DFT results

We ran HSE06 ΔSCF on r²SCAN+rVV10 geometries on an F atom (bonded to C; one of 7 alike) of intact adsorbed octafluorocyclobutane on bare anatase TiO2(101) (coverage 0.86 per nm²) (remark: its lab check passed, but had no case like this) and found that its binding energy E_b of the fluorine 1s level with respect to the vacuum level of the surface without adsorbates (calibrated to one measured line) is 694.30 eV.

When an F atom (in F4W; bonded to W; one of 2 alike) of the adsorbed product of the step WF5* → WF4* + F* (earlier: WF6 dissociates at its bond to F) on clean Co(0001) surface (coverage 1.19 per nm²) is calculated with r²SCAN ΔSCF on r²SCAN+rVV10 geometries (remark: its lab check passed, but had no case like this; the product may have lower forms), the F 1s binding energy (referenced to the Fermi level, calibrated to one measured line) is 684.53 eV.

We ran PBEsol ΔSCF on r²SCAN+rVV10 geometries on an F atom (in F4Mo; bonded to Mo; F-Mo 1.83 Å; one of 2 alike) of reacted MoF6 (split into F3Mo (on N) and 3 × F (on Si)) on clean β-Si3N4(0001) surface (coverage 0.67 per nm²) (remark: its lab check passed, but had no case like this; the surface is metastable, as it has a lower form; other products may be lower; less sure, as electrons probably drifted into a level that the hole pulls down) and found that its binding energy E_b of the fluorine 1s level with respect to the vacuum level of the surface without adsorbates (calibrated to one measured line) is 691.12 eV.

We ran PBEsol ΔSCF on r²SCAN+rVV10 geometries on an F atom (bonded to Ga of the surface; one of 2 alike) of reacted SF6 (split into F3S (with no bond to the surface) and 3 × F (on Ga)) on bare GaAs(110) (coverage 0.74 per nm²) (remark: its lab check passed, but had no case like this; other products may be lower) and found that its binding energy E_b of the fluorine 1s level with respect to the vacuum level of the surface without adsorbates (calibrated to one measured line) is 689.43 eV.